Simulation summary

Cu (111), bare, reaction HfCp(NMe2)3 → C11H22HfN3* + H* (by C-H scission; HfCp(NMe2)3 = (cyclopentadienyl)tris(dimethylamido)hafnium) at a full inhibitor layer of butanoic acid (bound by nPrCOOH → C4H7O2* + ½ H2; 6.1 per nm²), less one molecule per cell,, A = 1.48 nm², P = 10 Pa by transition-state theory on rev-vdW-DF2//r²SCAN+rVV10 (remark: not checked against measurements; a higher saddle may lie on the way; a product has no bond to the surface, and might desorb; an unconfirmed saddle; the inhibitors move aside, over an unknown barrier; with estimated vibrations) → lg(k$_{rev}$/s⁻¹), T = 250 °C -2.4
Ru (10$\bar{1}$0), bare, reaction MoOCl4 → MoOCl3* + Cl*, A = 0.92 nm², P = 10 Pa by transition-state theory on rev-vdW-DF2//r²SCAN+rVV10 (remark: this method missed its lab check on sticking probabilities; its electronic state is in doubt; other bonds change too; r2SCAN+rVV10's magnetism here may be an artefact) → lg(k$_{rev}$/s⁻¹), T = 250 °C 3.1, log10 γ (γ = reaction probability per collision) at 250 °C 0.0